At the DFT-HSE06 level, LiCuS (lithium copper sulfide) [Fddd, #70] shows an enthalpy of formation of -0.9 eV per atom.
At the DFT-PBE level, Sc$_3$SnB$_5$ (scandium tin boride) [P$\bar{6}$m2, #187] shows a mass per unit volume of 4.60 g/cm³, an E$_{compound}$ − E$_{competing}$ phases of 38 meV atom⁻¹, an atomisation energy per atom of 5.94 eV per atom and a N(E$_F$) of 0.38 per eV per atom.
According to DFT-r2SCAN, MnNi$_6$In intermetallic [P$\bar{6}$m2, #187] has a magnetic moment of 0.9 Bohr magnetons per atom.
According to DFT-PBE, ScNiGa intermetallic [Imm2, #44] (no spin) has a volume of 16 Å3/atom.
At the DFT-r2SCAN level, LiScS$_2$ (lithium scandium sulfide) [R$\bar{3}$m, #166] shows a clamped-ion permittivity ε$_∞$ computed with the r2SCAN functional of 6.22.
According to DFT-HSE06, Cs2TlCuF6 [Fm-3m] has a volume of 19 Å3/atom.
At the DFT-PBE level, Zr$_5$B$_4$Cl [P$\bar{3}$m1, #164] shows an enthalpy of formation of -0.9 eV per atom.
At the DFT-HSE06 level, MnAlF$_5$ (manganese aluminum fluoride) [Cmcm, #63] shows a lowering of the HSE06 energy gap when all spins are set parallel of 0.27 eV and a FM-state bandgap (HSE06) of 5.81 eV.
At the DFT-r2SCAN level, ThMn12-type YFe$_{12}$ [I4/mmm, #139] shows a volume of 13 Å3/atom.
According to r²SCAN linear response, mean field, RbMnP [P4/nmm] has a mean-field Néel temperature T_N from linear-response theory of 1179 K.
According to DFT-r2SCAN, Zr$_2$FeCo$_2$NiSi$_4$ [P$\bar{4}$m2, #115] has a volume of 14 Å3/atom.
According to DFT-PBE, LuCo$_3$Ge$_2$ (lutetium cobalt germanide) [P6/mmm, #191] has a mass per unit volume of 9.58 g/cm³, an E$_{compound}$ − E$_{competing}$ phases of 15 meV atom⁻¹, an atomisation energy per atom of 4.89 eV per atom and a N(E$_F$) of 0.44 per eV per atom.
According to HSEsol, Li2SrSnSe4 [I-42m] has a magnetic moment of 0.0 Bohr magnetons per atom.
According to DFT-r2SCAN, Li$_3$Fe$_3$Te$_2$O$_{12}$ [P2, #3] has an enthalpy of formation of -1.6 eV per atom.
According to DFT-r2SCAN, MgZrGe (magnesium zirconium germanide) [P4/nmm, #129] has a rigidity modulus of 62 GPa and a Young modulus of 154 GPa.
According to DFT-r2SCAN, Mn2NbAl [Fm-3m] has a volume of 15 Å3/atom.